Simulation summary

When Si (C2/m) is calculated with r²SCAN, the VB1–VB2 splitting is 0.71 eV.